Calculated properties

La2AsO2 (I4/mmm) by hybrid DFT (HSE06) => cell volume per atom 21.5 Å³/atom
CsRbLi2BrCl3 (Cm) by PET-OMat-S (machine-learned potential) => cell volume per atom 30.6 Å³/atom
Ga2AlN3 (I-4m2), at 5 gigapascals by PET-OMAD-S (machine-learned potential) => cell volume per atom 10.8 Å³/atom
AlB4N5 (Imm2) by WC => cell volume per atom 6.7 Å³/atom